Simulation summary

formula & space group & system & theory & remark & bulk elastic modulus [GPa] \\
\hline
LaOs$_2$Cd$_2$C (lanthanum osmium cadmium carbide) & P4/mmm, No. 123 & - & DFT-LDA & - & 176 \\
Ga$_3$Al$_2$N$_4$P & R3m, No. 160 & - & PET-OMAD-S (machine-learned potential) & - & 153 \\
MnNi$_4$ intermetallic & I4/m, No. 87 & - & GGA-PBEsol & - & 202 \\
Cs$_4$Au$_2$PSb & Amm2, No. 38 & - & GGA-PBEsol & - & 17 \\
Na4LiI5 & R-3m & - & SevenNet-0 (machine-learned potential) & - & 15 \\
ordered GaAs$_{0.5}$P$_{0.5}$ & Pmc2$_1$, No. 26 & - & r²SCAN & - & 80 \\
ordered HgS$_{0.5}$Te$_{0.5}$ & Pmc2$_1$, No. 26 & - & Stillinger-Weber (force field) & - & 52 \\
ordered MnS$_{0.25}$Se$_{0.75}$ & Amm2, No. 38 & - & PET-OMat-S (machine-learned potential) & not the ground state & 46 \\
Ti4MnPd3 & P4/mmm & - & MACE-MPA-0 (machine-learned potential) & - & 152 \\
AuAgCu$_2$In intermetallic & R3m, No. 160 & - & MACE-MPA-0 (machine-learned potential) & - & 82 \\
LiBi$_4$Ta$_3$O$_{14}$ (lithium bismuth tantalum oxide) & C2/c, No. 15 & - & MACE-MPA-0 (machine-learned potential) & - & 103 \\
MgGa$_2$SiN$_4$ & I-42m, No. 121 & - & SevenNet-0 (machine-learned potential) & - & 177 \\
Ta$_2$CoAl$_3$ intermetallic & R-3m, No. 166 & - & EAM (force field) & doubtful: it relaxed to a cell whose proportions differ from the given one's by over 8% & 126 \\
TiCu$_2$Al$_5$ intermetallic & I4/mmm, No. 139 & - & MACE-MPA-0 (machine-learned potential) & - & 120 \\
CrPt$_2$Al intermetallic & P4/mmm, No. 123 & cell parameters taken from CrPt$_2$Ga & PET-OMat-S (machine-learned potential) & - & 158 \\
LaZn$_4$Ga$_2$ intermetallic & Cmmm, No. 65 & - & GGA-PBEsol & - & 83 \\
Al2Se3S2 & Cm & on the lattice of Ga2Se3S2 & r²SCAN & - & 23 \\
BaCeCo$_2$O$_6$ (barium cerium cobalt oxide) & P4/mmm, No. 123 & - & SevenNet-l3i5 (machine-learned potential) & - & 62 \\
NaCu$_2$LaSb$_2$ (sodium copper lanthanum antimonide) & P-3m1, No. 164 & - & PET-OMAD-S (machine-learned potential) & - & 39 \\
Au$_4$Pb intermetallic & I4/m, No. 87 & - & PET-OMAD-S (machine-learned potential) & - & 109 \\
HfPdNiAl intermetallic & P6$_3$mc, No. 186 & - & SevenNet-0 (machine-learned potential) & - & 154 \\
Sn$_2$VTe$_4$ (tin vanadium telluride) & P-1, No. 2 & - & PET-OMat-S (machine-learned potential) & - & 40 \\
HfSn$_3$S$_6$Se$_2$ & P3m1, No. 156 & - & PET-OMAD-S+D3(BJ) (machine-learned potential) & - & 44 \\
Ti3Mo2Cu & P-3m1 & - & EAM (force field) & - & 137 \\
TaPt$_3$ intermetallic & I4/mmm, No. 139 & - & HSE & - & 287 \\
MgCo2 & Fd-3m & - & MACE-MPA-0 (machine-learned potential) & - & 128 \\
Cu$_3$Ga intermetallic & Pm-3m, No. 221 & - & r²SCAN & - & 149 \\
NaIn$_3$As$_2$Se$_2$ & P-4m2, No. 115 & - & SG4 & - & 39 \\
ScGaSi$_2$ (scandium gallium silicide) & P-3m1, No. 164 & - & SevenNet-l3i5 (machine-learned potential) & - & 83 \\
In$_2$BiSe (indium bismuth selenide) & R-3m, No. 166 & cell parameters taken from In$_2$BiTe & MACE-MPA-0 (machine-learned potential) & - & 26 \\
HfCoAl$_5$ intermetallic & P4/mmm, No. 123 & - & PET-OMat-S (machine-learned potential) & - & 112 \\
Ag2HgGeS4 & I-42m & - & PET-OMAD-S+D3(BJ) (machine-learned potential) & - & 69 \\